Computed values

Calculations on K2CoP [Amm2] with GGA-PBEsol yield a largest atomic moment of 1.51 μB, a magnetisation of 0.00 T and a lead of parallel spins over the best other order of -38 meV per magnetic atom.

Calculations on Tl3LuCd4Zn6Mn2Sc2S18 [P-3m1] with r²SCAN yield a formation energy of -1.14 eV per atom.